{"formula": "wurtzite AlN", "sg": "P63mc", "case": "Be on Al's site next to interstitial H, charge -1, spin 1/2, about Cs symmetry, nucleus: Al with 4 N at 1.90 to 1.92 Å and 1 H at 1.94 Å, 1.94 Å from the atom with the most spin, mean of 2 alike", "xc": "HSE06", "remark": "this charge is never the stable one", "aluminum-27 nuclear quadrupole coupling eQV_zz/h [MHz]": 1.40, "quadrupole asymmetry parameter": 0.74, "local spin population from Voronoi analysis [electrons]": 0.006, "PAW-sphere s spin population of the atom [electrons]": -0.002, "site-projected net spin of p character (PAW sphere) [electrons]": -0.002, "atomic d spin population ρ_d (PAW sphere) [electrons]": 0.008}
{"formula": "alpha-Al₂O₃", "case": "Co at an interstitial site (Coᵢ), charge +2, spin 3/2, about Ci symmetry, nucleus: Al with 6 O at 1.83 to 2.03 Å, 3.69 Å from the atom with the most spin, mean of 2 alike", "xc": "HSE06", "aluminum-27 nuclear quadrupole coupling eQV_zz/h [MHz]": 2.69, "quadrupole asymmetry parameter": 0.83, "local spin population from Voronoi analysis [electrons]": 0.003, "PAW-sphere s spin population of the atom [electrons]": 0.001, "site-projected net spin of p character (PAW sphere) [electrons]": 0.001, "atomic d spin population ρ_d (PAW sphere) [electrons]": 0.001}